Computed values

When MnFePd2 (space group P4/mmm) is calculated with PET-OMat-S (machine-learned potential) (remark: not the ground state), the wavenumber of the lowest-lying optical phonon at the Brillouin zone centre (negative if imaginary) is 112.5 cm⁻¹.